DFT results

| crystal | system | theory | Wiberg bond order from Ru to ammonia | lowest Wiberg bond order from Ru to water | highest Wiberg bond order from Ru to water |
|---|---|---|---|---|---|
| [Ru(NH3)(H2O)5]³⁺ in aqueous solution | octahedral, S = 1/2 | ωB97M-V/SMD//B3LYP-D4 with no outer waters | 0.50 | 0.28 | 0.41 |